Simulation summary

ordered KMg0.5Zn0.5F3 in Fm-3m, cubic | DFT-PBEsol (remark: doubtful) | harmonic average of the effective mass of holes over crystal directions: 4.517 m0